First-principles data

At the PBEsol on HSE06 geometries level, a Ga-on-N antisite defect (Ga_N) in GaN (charge 0, spin 1, about C3v symmetry, nucleus: Ga with 3 N at 1.96 to 1.97 Å and 1 Ga at 2.22 Å, 2.22 Å from the atom with the most spin) shows a quadrupole coupling eQVzz/h of ⁶⁹Ga of -21.4 MHz and a net spin on the atom (in its Voronoi cell) of 0.012 electrons.